First-principles data

With DFT (r2SCAN), we obtain for an O atom (bonded to 1 In, 1 Ga and 1 Zn; 2.84 Å from the defect) at an O vacancy with one H 4.2 Å away (charge -1; as H on metal; the missing O was bonded to 2 In, 1 Ga and 1 Zn; the metals nearest to the vacant site are In at 1.6 Å, In at 2.0 Å, Zn at 2.2 Å, Ga at 3.3 Å and Ga at 3.4 Å) in amorphous InGaZnO4 (remark: such values missed their lab check; a learned potential made the glass; metals trap two of the electrons, and in HSE06 such forms are almost never as stable as charge +1) a C_Q(¹⁷O) of 4.06 MHz and a quadrupole asymmetry parameter η of 0.28. Calculations on an O atom (bonded to 1 In and 2 Ga; 2.77 Å from the defect) at an O vacancy (charge +2; the missing O was bonded to 1 In and 2 Ga; nearest metals Ga at 2.5 Å, In at 2.7 Å, In at 3.4 Å, Ga at 3.6 Å and Ga at 3.7 Å) in amorphous In-Ga mixed oxide with a molar In-to-Ga ratio of 1:5 with LAK on r2SCAN geometries (remark: such values missed their lab check; a learned potential made the glass; includes a lasting rearrangement of the glass) yield a C_Q(¹⁷O) of 5.92 MHz.